A (100) slab of Co3Pt4Ni (space group I4/mmm) (t_film = 5.7 Å) was studied in HISS, where its net magnetization equals 1.23 μB per atom. A neutral Ta vacancy (next to 3 N and 3 O) in SrTaNO2 (space group Pm) (30-atom cell) was studied in r²SCAN, where its net spin magnetization integrated over the cell equals 0.999 Bohr magnetons and its largest single-site spin moment (m_max) equals 0.315 Bohr magnetons. Within GGA-PBEsol, Pd4Au4Ag (space group I4/mmm) is found to have a V/N of 15.8 Å³/atom. Within HSE, a neutral C vacancy (site 4 of 4) in GeSi3C3Sn (space group C2) (32-atom cell) is found to have a calculated largest eigenvalue gap in the neighborhood of the Fermi level of 0.454 eV and a calculated HOMO-LUMO energy gap ΔEHL of 0.454 eV.